crystal	symmetry	system	method	result
TiAl3N4	I4/mmm	-	LDA	density of states within about 0.4 eV of the Fermi energy 0.270 states/eV per atom
TiNb4WC4	P-1	-	SCAN+rVV10	density of states within about 0.4 eV of the Fermi energy 0.387 states/eV per atom
Sc8Bi3AsTe4	R-3m	neutral bismuth antisite on the tellurium site (site 1 of 2), 32-atom supercell	r2SCAN+SOC	density of states within about 0.4 eV of the Fermi energy 0.522 states/eV per atom
SnGe2	I41/amd	aluminum incorporated on the tin sublattice, substitution level 1/10	N12	density of states within about 0.4 eV of the Fermi energy 0.164 states/eV per atom
Cu3Al	I4/mmm	palladium incorporated on the copper sublattice (site 2 of 2), Pd doping level: 4.17%	r2SCAN+rVV10	density of states within about 0.4 eV of the Fermi energy 0.277 states/eV per atom
D019 Fe3Ga	P63/mmc	gold incorporated on the gallium sublattice, substitution level 1/6	HSE06	density of states within about 0.4 eV of the Fermi energy 0.377 states/eV per atom; electron spin polarization in an energy window around EF -38.18 %; cell spin magnetic moment 52.58 μ_B; largest atomic spin magnetic moment 3.135 μ_B
ordered Ta0.75Nb0.25W	Pmmm	scandium incorporated on the niobium sublattice, substitution level 1/4	HSE06	density of states within about 0.4 eV of the Fermi energy 0.679 states/eV per atom
MoNiB2	Pnma	-	r2SCAN	density of states within about 0.4 eV of the Fermi energy 0.267 states/eV per atom
VSe	Pnma	-	PBEsol	density of states within about 0.4 eV of the Fermi energy 0.897 states/eV per atom
Cd2InVAs4	I-4	-	HSE06	density of states within about 0.4 eV of the Fermi energy 0.065 states/eV per atom
HfZrBi	Pnma	-	PBEsol	density of states within about 0.4 eV of the Fermi energy 0.786 states/eV per atom
Cr6AlP	Pm-3	neutral phosphorus monovacancy, 32-atom supercell	HSE06	density of states within about 0.4 eV of the Fermi energy 0.506 states/eV per atom
Ti5Ta5W2	C2/m	Nb substituting for Ta (site 1 of 3), 1 in 15	PBEsol	density of states within about 0.4 eV of the Fermi energy 1.361 states/eV per atom
Ti3PdAl2	Cmmm	indium incorporated on the palladium sublattice, substitution level 1/6	r2SCAN+SOC	density of states within about 0.4 eV of the Fermi energy 0.927 states/eV per atom
ordered Ta0.75Nb0.25Pt2	Immm	-	r2SCAN+SOC	density of states within about 0.4 eV of the Fermi energy 0.391 states/eV per atom
ScNi4As2	P42/mnm	-	r2SCAN	density of states within about 0.4 eV of the Fermi energy 0.708 states/eV per atom